{"formula": "(110) intermetallic MoRuAl surface", "sg": "I4mm, tetragonal", "case": "t_film = 6.2 Å", "xc": "HSE06", "density of electronic states g(E) within roughly 0.2 eV on either side of the Fermi level [states/eV per atom]": 0.487}
{"formula": "palladium aluminum antimonide Pd₈Al₂Sb", "sg": "C2/m, monoclinic", "case": "(100) facet, t_film = 6.6 Å", "xc": "PBEsol", "E_vac − E_F [eV]": 4.62}